compound; theory; remark; ΔE_ads from the free atom (negative = exothermic) [eV]
one adsorbed Mn atom on a (0001)-oriented Ti substrate compressed by 3% along both in-plane directions; RPBE; "the same calculation in r2SCAN+rVV10 missed its lab check on metal adatoms; the adatom is metastable, as it's lower once it enters or rearranges the surface; probably depends on the cell's size; functionals disagree on its spin; the clean slab's structure differs between functionals"; -2.888